Computed values

Crystal; Case; Functional; Remark; Height above the adsorbate-free surface's top heavy atom [Å]
clean m-ZrO2(-111); "Cl atom (bonded to Si; Cl-Si 2.04 Å; one of 2 alike) of intact adsorbed Si2Cl6, areal coverage of 0.75 per square nanometer"; r²SCAN+rVV10; at best metastable, as a reacted form is lower; 4.0